According to LDA, Ti<sub>2</sub>MoWGe<sub>4</sub>Si<sub>4</sub> [C2] (remark: doubtful: it includes the strain energy of another functional's geometry) has an energy relative to the composition-weighted average of TiMoGe<sub>2</sub>Si<sub>2</sub> and TiWGe<sub>2</sub>Si<sub>2</sub> in their C2 forms of -0.568 meV per atom.
At the PBEsol level, the neutral point defect Pt<sub>i</sub> in PtGe<sub>2</sub> [Pnnm] (platinum-rich, 24 atoms/cell) shows a formation energy E<sub>f</sub> of 1.15 eV.
At the PBE+D3(BJ) level, ordered Ge<sub>0.5</sub>Si<sub>0.5</sub>O<sub>2</sub> [C222<sub>1</sub>] shows a computed largest energy gap near the Fermi level of 4.124 eV and a computed E<sub>gap</sub> (HOMO-LUMO) of 4.124 eV.
According to r2SCAN, a nanosheet of InSbTe<sub>3</sub> has a computed energy gap of 0.42 eV.
According to MACE-MPA-0 (machine-learned potential), RbZrFeAs<sub>2</sub> [I-4m2] (remark: doubtful: it relaxed to a cell whose proportions differ from the given one's by over 8%; without LO-TO splitting) has an ω<sub>max</sub>(Γ) of 218 cm⁻¹.
Experimentally, bulk PbF2 (phase not stated) has a band gap of 5.8 eV (300 K). At the HSE06@PBE level, a (010)-oriented surface of alpha-PbF<sub>2</sub> [Pnma] (film thickness 7.7 Å) shows a computed energy gap of 5.70 eV.
Experiment gives undoped BN (hexagonal, P63/mmc) a band gap of 6.4 eV (approximate). According to r2SCAN, the point defect C<sub>N</sub> in BN [Fmm2] (biaxial ε<sub>∥</sub> = +0.75% on (010), doping level 1/12) has a computed largest energy gap near the Fermi level of 2.080 eV and a computed E<sub>gap</sub> (HOMO-LUMO) of 0.843 eV.
At the PBEsol level, the neutral point defect Va<sub>O</sub> (site 7 of 8) in ordered Zr<sub>0.25</sub>Ti<sub>0.75</sub>O<sub>2</sub> [Pm] (24-site supercell, all Δμ = 0 relative to the elemental phases) shows a formation energy E<sub>f</sub> of 6.02 eV.